Calculated properties

Within LAK, V7Rh [I4/mmm] (-1% equibiaxial strain in (001)) (remark: doubtful: the average over energy may be far from the value at the Fermi level itself, and can even change the other way) is found to have a N(E) within ~0.2 eV of EF of 0.861 states/eV per atom.

Within GGA-PBEsol, Ru2RhAl [P4/mmm] is found to have a Debye temperature from elastic wave velocities of 418.7 K.

Within CHGNet 0.3.0 (machine-learned potential), Cs2CrOBr5 [I4mm] is found to have a G_VRH of 2.14 GPa, a Hill-averaged Young's modulus of 6.00 GPa, an elastic modulus C11 of 16.15 GPa, an elastic modulus C12 of 6.28 GPa, an elastic modulus C13 of 9.23 GPa and an elastic modulus C33 of 11.07 GPa.

Within r²SCAN, ordered Hf0.2Zr0.8N [I4/mmm] (-1.2% equibiaxial strain in (001)) is found to have a volume per atom of 11.7 Å^3/atom.

Within MACE-MPA-0 (machine-learned potential), RuAl2 [I4/mmm] (uniaxial strain ε = +0.5% along [001]) is found to have a volume per atom of 13.8 Å^3/atom.

Within r²SCAN, TaWN2 [Imm2] is found to have a Debye temperature from elastic wave velocities of 569.4 K.

Ta4WCr3N4 [Amm2] was studied in GGA-PBEsol, where its N(E) within ~0.4 eV of EF equals 0.339 states/eV per atom, its G_VRH equals 187.8 GPa, its Hill-averaged Young's modulus equals 473.1 GPa, its Poisson's ratio (Voigt–Reuss–Hill average) equals 0.260, its polycrystalline longitudinal sound velocity equals 6.473 km s⁻¹ and its transverse sound velocity vt of the polycrystalline aggregate equals 3.686 km s⁻¹.

Within SevenNet-l3i5 (machine-learned potential), MnFeCoPt [I-4m2] (remark: not the ground state; doubtful: it relaxed to a cell whose proportions differ from the given one's by over 8%) is found to have a volume per atom of 12.5 Å^3/atom.